Simulation summary

formula & space group & system & method & calculated minimum direct energy gap [eV] \\
\hline
TaNbO2Br4I2 & Cm, No. 8 & -0.8% axial strain in the [001] direction & HSEsol & 1.792 \\
Li2YScSeS3 & Pm, No. 6 & - & evGW0@r2SCAN & 3.436 \\